Computed values

| compound | symmetry | theory | nearest-neighbour Np–O distance [Å] | nearest-neighbour Eu–O distance [Å] |
|---|---|---|---|---|
| NpEu₃O₇ | P1̄ | r2SCAN meta-GGA | 1.96 | 2.24 |